DFT-r2SCAN gives Sr₂Cu(PO₄)₂ [C2/m, monoclinic] (600 K) an a-axis lattice thermal conductivity of 1.6 W m⁻¹ K⁻¹, a lattice thermal conductivity along the b axis of 1.9 W m⁻¹ K⁻¹ and a κ_L along c of 1.3 W m⁻¹ K⁻¹. r2SCAN+rVV10 predicts that Na2AuBi [Cmcm] has a Bi rms displacement from equilibrium along a, ⟨u_a²⟩^(1/2), at 298 K of 0.135 Å, an rms displacement of Bi along the b axis at 298 K of 0.121 Å and an rms thermal displacement of Bi atoms parallel to c at 298 K of 0.128 Å.